zinc-blende gallium monophosphide (F$\bar{4}$3m), P-on-Ga antisite defect (P$_\text{Ga}$), defect charge +1, electron spin 1/2, point symmetry close to C_3v
functional: r2SCAN on HSE06 geometries
net spin magnetization summed over all Ga sites: 0.12 electrons
net spin magnetization summed over all P sites: 0.88 electrons